Calculated properties

| Compound | Symmetry | System | Functional | Index of refraction at λ = 589 nm (if hν is below the direct bandgap) | Birefringence at 589 nm (if below the direct band gap) |
|---|---|---|---|---|---|
| Na2N2O3 | P-1 | gap: HSE06, wavelength: 589, thickness: 500 | r2SCAN+rVV10 with independent particles and HSE06's gap, at 589 nm | 1.73 | 0.614 |
| ZnTaNbO6 | P1 | gap: HSE06, wavelength: 589, thickness: 500 | r2SCAN with independent particles and HSE06's gap, at 589 nm | 2.07 | 0.235 |
| cristobalite-like GeSe2 | I-42d | gap: HSE06, wavelength: 589, thickness: 500 | r2SCAN+rVV10 with independent particles and HSE06's gap, at 589 nm | 2.94 | 0.048 |
| Ni3GeO6 | R3 | gap: HSE06, wavelength: 589, thickness: 500 | r2SCAN+U with independent particles and HSE06's gap, at 589 nm | 3.43 | 0.262 |
| Ga3AsP3H3 | Cmc21 | gap: own, wavelength: 589, thickness: 500 | r2SCAN with independent particles and HSEsol's gap, at 589 nm | 3.05 | 0.020 |
| CaYTa2O3N3 | R3 | gap: G0W0, wavelength: 589, thickness: 500 | r2SCAN with independent particles and G0W0's gap, at 589 nm | 2.66 | 0.293 |
| Ge15Si3Se28S8 | P222 | gap: own, wavelength: 589, thickness: 500 | r2SCAN with independent particles and HSEsol's gap, at 589 nm | 2.31 | 0.402 |
| (As2)(S6)2(As4O6)2 | R-3m | gap: HSE06, wavelength: 589, thickness: 500 | r2SCAN with independent particles and HSE06's gap, at 589 nm | 2.19 | 0.009 |
| Hf3Ti7O20 | P2/c | gap: HSE06, wavelength: 589, thickness: 500 | r2SCAN with independent particles and HSE06's gap, at 589 nm | 2.36 | 0.151 |
| Sn27O52 | P2/m | gap: G0W0, wavelength: 589, thickness: 500 | r2SCAN with independent particles and G0W0's gap, at 589 nm | 1.95 | 0.126 |
| Mg2Ti3O8 | P-1 | gap: G0W0, wavelength: 589, thickness: 500 | r2SCAN with independent particles and G0W0's gap, at 589 nm | 2.08 | 0.217 |
| chalcopyrite LiInTe2 | - | gap: G0W0, wavelength: 589, thickness: 500 | r2SCAN+rVV10 with independent particles and G0W0's gap, at 589 nm | 2.69 | 0.013 |